Computed values

In2 Pd1 Rh1(331) slab (Fm-3m) | r2SCAN+rVV10 | surface formation energy 1.34 J m-2
Cu3 Li1(121) slab (Pmmn) | DFT (r2SCAN) | surface formation energy 1.26 J m-2
F2 Mg3 O12 Ta4(01-11) slab (P3) | DFT (r2SCAN) | surface formation energy 1.20 J m-2
cubic Laves phase ScCo2(210) slab | DFT (r2SCAN) | surface formation energy 2.20 J m-2
Ba4 Cu5 La2 O14 Ta1(101) slab (P4/mbm) | DFT (r2SCAN) | surface formation energy 1.20 J m-2
Al2 Rh1(110) slab (I4/mmm) | DFT (PBEsol) | surface formation energy 1.26 J m-2
Ca11 Mg21 Na2 O36 Pt2(110) slab (Cm) | DFT (r2SCAN) (remark: may be polar) | surface formation energy 1.85 J m-2
Mg2 Rh3 Sc1(11-20) slab (P-3m1) | DFT (r2SCAN) | surface formation energy 1.76 J m-2
Pt7 Zn1(331) slab (Fm-3m) | DFT (r2SCAN) | surface formation energy 1.90 J m-2
CuAl3PN5 (P21), (101) surface | r2SCAN+rVV10 | surface formation energy 2.29 J m-2
Ru7 Ta1 Ti6(07-72) slab (R-3) | DFT (r2SCAN) | surface formation energy 2.93 J m-2
Fe2 Pd5 Pt2(20-1) slab (C2/m) | DFT (r2SCAN) | surface formation energy 1.83 J m-2